Calculated properties

hybrid DFT (HSE06) gives a substitutional Ga impurity at the Zn site adjacent to a Zn vacancy in zinc(II) oxide (ZnO) (charge +1, spin 1, about Cs symmetry) a summed spin population Σρ(Ga) of 0.00 electrons, a summed spin population Σρ(O) of 1.96 electrons and a summed spin population Σρ(Zn) of 0.04 electrons.

DFT (r2SCAN) gives an O atom (bonded to 2 In and 1 Ga; 3.89 Å from the defect) at an O vacancy (charge +2; the missing O was bonded to 3 In; nearest metals In at 2.3 Å, In at 2.5 Å, In at 2.7 Å, Ga at 3.2 Å and Ga at 3.6 Å) in InGaZnO₄ (amorphous, low density, 4.75 g/cm³) (remark: such values missed their lab check; a learned potential made the glass) a ¹⁷O quadrupolar coupling constant C_Q of 4.58 MHz and an EFG asymmetry parameter η of 0.09.

TASK on r²SCAN geometries gives Si3Ge (P-4m2) with Bi on 12.5% of the Ge sites (1.5×10²¹ cm⁻³) (ordered alloy, periodic array of neutral dopants, at the undoped r2SCAN lattice, no spin-orbit coupling) (remark: the same calculation in HSE06 missed its lab check; the sampled k-points may miss some valleys) an electron effective mass from the plasma frequency (undoped host in jellium, same n) of 0.450 m0 and an unscreened ħω_p (undoped host, same electron count, jellium background) of 2.15 eV.

optB88-vdW//rev-vdW-DF2 predicts that Co(tmeda)Cl adsorbed on Co/Si-terminated CoSi(100) precovered with 16.6 Si per nm² (1.56 nm² cell, tmeda: tetramethylethylenediamine) (remark: the same calculation in rev-vdW-DF2 missed its lab check on clean surfaces; an adsorbed state may be short-lived) has an E_form (ref. Co(s), CH₄(g), NH₃(g), HCl(g), H₂(g)) of 2.63 eV.

hybrid DFT (HSE06) predicts that a substitutional F impurity at the O site in monoclinic zirconium dioxide (No. 14) (charge 0, spin 1/2, on the O site with 3 Zr at a mean 2.09 Å, about C1 symmetry, nucleus: Zr with 7 O at 2.06 to 2.29 Å, 5.73 Å from the atom with the most spin) (remark: hardly checked against measurements for such a metal; the orbital term is left out, and may be large; the isotropic part lacks core polarization) has an axial hyperfine parameter b of ⁹¹Zr (defined by A∥ = a + 2b) of 0.44 MHz.

rev-vdW-DF2 gives Zr in place of one Si atom 0.5 Å below the Si-terminated tetragonal MoSi2(112) surface (Zr relaxes off the site) a Zr height above the topmost atoms of the clean surface of 0.50 angstrom, an off-centre displacement of the zirconium atom of 1.55 angstrom, a Zr–Si NN distance of 2.58 angstrom, a Zr–Mo NN distance of 2.83 angstrom, a Bader effective charge of Zr of 1.19 e and a max. host atom displacement of 1.07 angstrom.

hybrid DFT (HSE06) predicts that a substitutional F impurity at the O site adjacent to a substitutional N impurity at the O site in m-hafnia (in its lowest form at each charge) (remark: not checked against measurements) has a minimum principal component of the elastic dipole tensor for q = 0 (positive = expansive) of 0.0 eV, an intermediate principal elastic dipole component, charge 0 (sign convention: positive = expansive) of 1.9 eV and a maximum eigenvalue of the elastic dipole tensor Pij for q = 0 (positive = expansive) of 5.1 eV.

rev-vdW-DF2 gives solid C7H12Cl3N3Si (SMILES Cl[Si-]1(Cl)(Cl)N2CCC[N+]3=C2N1CCC3) (molecular crystal, space group P21/c, 4 formula units per primitive cell) a density ρ of 1.601 g cm⁻³ and a lattice repeat distance along the unique axis of 8.070 angstrom.

ωB97M-V//r²SCAN+rVV10 predicts that the reaction C5H7O2* + H2 → Hacac + H* at a full inhibitor layer of acetylacetone (enol) (bound by Hacac + OH* → C5H7O2* + H2O; 3.6 per nm²) on amorphous Al₂O₃ film surface with an areal OH density of 7.2/nm² (1.11 nm² cell) (remark: r2SCAN+rVV10 missed its lab check on layers' densities and losses; one patch of a glass that a learned potential made; the slab has a lower form) has an activation barrier relative to the adsorbed state of 1.78 eV, an energy of the transition state with respect to the separated reactants of 1.61 eV, an energy of the adsorbed products relative to the separated reactants of 1.55 eV, a reaction energy including product desorption, relative to the separated reactants of 2.35 eV and an E_des of the gaseous product of 0.79 eV.

RPBE//rev-vdW-DF2 predicts that an adlayer of Cp on Ni(111) (0.85 nm² cell) (remark: not checked against measurements; at best metastable in rev-vdW-DF2; a forced packing, past saturation) has an E_form per adsorbate (mean, 4.7 nm⁻², reference states CH₄(g), H₂(g)) of 7.57 eV.

transition-state theory on r²SCAN+rVV10 gives a Cu monomer on Ta(100) (remark: this method missed its lab check on barriers) a surface-diffusion hop rate per path, lowest-barrier direction, 25 °C of 0.68 s⁻¹, a surface-diffusion hop rate per path, lowest-barrier direction, 100 °C of 240 s⁻¹, a surface-diffusion hop rate per path, lowest-barrier direction, 250 °C of 180000 s⁻¹ and a surface-diffusion hop rate per path, lowest-barrier direction, 400 °C of 7.4e+06 s⁻¹.

ωB97M-V//r²SCAN+rVV10 gives benzene adsorbed on α-cristobalite SiO2(101) with 2.4 OSiMe3 and 2.4 OH per nm² (coverage 0.61 per nm², intact) (remark: not checked against measurements; one of several forms of this termination) a ΔE_ads (negative means binding) of -0.55 eV.